{"formula": "Ga3Sr3N5", "sg": "P-1", "xc": "HSE", "electronic permittivity": 5.27, "refractive index": 2.30, "birefringence": 0.046, "reflectance below the gap": 0.155, "electronic polarisability [Å³ per formula unit]": 23.6}
{"formula": "IrSr3O6", "sg": "R-3", "xc": "r2SCAN and HSE06", "electronic permittivity": 4.14, "ionic permittivity": 7.51, "refractive index": 2.03, "birefringence": 0.073, "reflectance below the gap": 0.116, "electronic polarisability [Å³ per formula unit]": 19.4}
{"formula": "AlTa(PO4)2(SO4)", "sg": "Cc", "xc": "HSE", "electronic permittivity": 2.71, "refractive index": 1.65, "birefringence": 0.038, "reflectance below the gap": 0.060, "electronic polarisability [Å³ per formula unit]": 19.5}
{"formula": "Cu4P3Se4", "sg": "P-1", "xc": "HSE", "electronic permittivity": 8.20, "refractive index": 2.86, "birefringence": 0.320, "reflectance below the gap": 0.233, "electronic polarisability [Å³ per formula unit]": 37.2}
{"formula": "CaBa3Sb2O9", "sg": "P-3m1", "xc": "HSE", "electronic permittivity": 3.89, "refractive index": 1.97, "birefringence": 0.005, "reflectance below the gap": 0.107, "electronic polarisability [Å³ per formula unit]": 25.6}
{"formula": "Ca2NbVO6", "sg": "P-1", "xc": "r2SCAN+U and HSE06", "electronic permittivity": 4.82, "ionic permittivity": 29.1, "refractive index": 2.20, "birefringence": 0.040, "reflectance below the gap": 0.140, "electronic polarisability [Å³ per formula unit]": 15.7}
{"formula": "β-magnesium pyrophosphate", "xc": "HSE", "electronic permittivity": 2.59, "refractive index": 1.61, "birefringence": 0.032, "reflectance below the gap": 0.055, "electronic polarisability [Å³ per formula unit]": 9.72, "experimental value": "Mg2P2O7 (P21/c): refractive index 1.602"}
{"formula": "ZrCoSbO6", "sg": "P42nm", "xc": "HSE", "electronic permittivity": 4.92, "refractive index": 2.22, "birefringence": 0.060, "reflectance below the gap": 0.143, "electronic polarisability [Å³ per formula unit]": 14.1}